DFT results

At the r²SCAN+rVV10 level, a 2D sheet of SiSSe (P3m1) (2 layers) (remark: doubtful) shows an ionization energy of 6.26 eV.
According to r²SCAN+D3(BJ), TlCsClI(110) surface (P4mm) (6.8 Å film) has an ionization energy of 5.19 eV.